DFT results

amorphous Si88Ti7Al5 oxide
functional: r2SCAN+rVV10
remark: a learned potential made the glass
Cahill-Pohl minimum thermal conductivity at 300 K: 1.0 W/(m K)
Cahill-Pohl minimum thermal conductivity at high temperature: 1.2 W/(m K)
longitudinal speed of sound: 5.76 km/s
transverse speed of sound: 3.44 km/s

amorphous Ta59Hf18Zr18Si5 oxide
functional: r2SCAN+rVV10
remark: a learned potential made the glass
Cahill-Pohl minimum thermal conductivity at 300 K: 0.83 W/(m K)
Cahill-Pohl minimum thermal conductivity at high temperature: 0.91 W/(m K)
longitudinal speed of sound: 4.49 km/s
transverse speed of sound: 2.37 km/s

amorphous Si$_{0.79}$Ca$_{0.21}$O$_{1.347}$N$_{0.296}$
functional: r2SCAN+rVV10
remark: a learned potential made the glass
Cahill-Pohl minimum thermal conductivity at 300 K: 1.1 W/(m K)
Cahill-Pohl minimum thermal conductivity at high temperature: 1.3 W/(m K)
longitudinal speed of sound: 5.99 km/s
transverse speed of sound: 3.48 km/s

amorphous (ZrO$_2$)$_{0.895}$(Y$_2$O$_3$)$_{0.105}$
functional: r2SCAN+rVV10
remark: a learned potential made the glass
Cahill-Pohl minimum thermal conductivity at 300 K: 1.0 W/(m K)
Cahill-Pohl minimum thermal conductivity at high temperature: 1.2 W/(m K)
longitudinal speed of sound: 5.87 km/s
transverse speed of sound: 3.03 km/s

amorphous Ge$_{39}$Se$_{61}$
functional: r2SCAN+rVV10
remark: a learned potential made the glass; its conductivities tend to be high
Cahill-Pohl minimum thermal conductivity at 300 K: 0.30 W/(m K)
Cahill-Pohl minimum thermal conductivity at high temperature: 0.31 W/(m K)
longitudinal speed of sound: 2.48 km/s
transverse speed of sound: 1.35 km/s

amorphous (SnO$_2$)$_{0.548}$(In$_2$O$_3$)$_{0.143}$(GeO$_2$)$_{0.262}$(Al$_2$O$_3$)$_{0.048}$
functional: r2SCAN+rVV10
remark: a learned potential made the glass
Cahill-Pohl minimum thermal conductivity at 300 K: 0.95 W/(m K)
Cahill-Pohl minimum thermal conductivity at high temperature: 1.1 W/(m K)
longitudinal speed of sound: 5.14 km/s
transverse speed of sound: 2.67 km/s

amorphous (Al$_2$O$_3$)$_{0.496}$(P$_2$O$_5$)$_{0.212}$(SiO$_2$)$_{0.23}$(La$_2$O$_3$)$_{0.062}$
functional: r2SCAN+rVV10
remark: a learned potential made the glass
Cahill-Pohl minimum thermal conductivity at 300 K: 1.1 W/(m K)
Cahill-Pohl minimum thermal conductivity at high temperature: 1.3 W/(m K)
longitudinal speed of sound: 6.17 km/s
transverse speed of sound: 3.41 km/s

amorphous (TiO$_2$)$_{0.5}$(HfO$_2$)$_{0.364}$(Y$_2$O$_3$)$_{0.136}$
functional: r2SCAN+rVV10
remark: a learned potential made the glass
Cahill-Pohl minimum thermal conductivity at 300 K: 1.0 W/(m K)
Cahill-Pohl minimum thermal conductivity at high temperature: 1.2 W/(m K)
longitudinal speed of sound: 5.40 km/s
transverse speed of sound: 2.80 km/s